1. amorphous SiO2 with a free OH coverage of 1.4 per nm², reaction Si(CH3COO)4* + 4 H* (on O) → Si vacancy holding 4 H + Si(CH3COO)4(g) at a top Si atom (originally bonded to 4 O), 1.45 nm² supercell: r2SCAN+rVV10 (remark: not checked against measurements; a state may be metastable; another Si also takes a fifth neighbour, which the equation doesn't show; one patch of a glass that a learned potential made; the site is in a strained three-membered ring; the surface is metastable, as it has a lower form) desorption energy of the etch product 2.31 eV
2. monoclinic HfO2 [No. 14], complex of a H interstitial and substitutional Ti on the Hf site (H_i–Ti_Hf), total magnetization (μB): 0 for q = +1, 1 for q = 0, metastable minimum for q = +1: HSE06 transition level above valence band (+1/0) 3.30 eV, transition level below conduction band (+1/0) 2.42 eV